Calculated properties

With harmonic transition-state theory on rev-vdW-DF2, we obtain for the surface reaction Ir(CH2CHCH2)_ads → Ir(CH2CHCH)_ads + H_ads on single-crystal Ir(111) (remark: this method missed its lab check on barriers) a log10 of the forward rate constant in s⁻¹ at 200 °C of 4.0, a log10 of the forward rate constant in s⁻¹ at 300 °C of 5.5, a log10 of the forward rate constant in s⁻¹ at 400 °C of 6.5 and a common logarithm of the rate constant of the back reaction in s⁻¹ per site, at 300 °C and unit coverages of 7.5. Calculations on the reaction HCN(a) → CN(a) + H(a) on RhSi(011) in the MnP structure with Si termination (axes b < a < c) with harmonic transition-state theory on r2SCAN+rVV10//rev-vdW-DF2 (remark: the same calculation in rev-vdW-DF2 missed its lab check on barriers) yield a log10 of the forward rate constant in s⁻¹ at 200 °C of 3.1, a log10 of the forward rate constant in s⁻¹ at 300 °C of 4.9, a log10 of the forward rate constant in s⁻¹ at 400 °C of 6.2, a common logarithm of the rate constant of the back reaction in s⁻¹ per site, at 300 °C and unit coverages of 2.9 and a log10 of the probability of reaction per surface impingement from the gas at 300 °C of -1.9.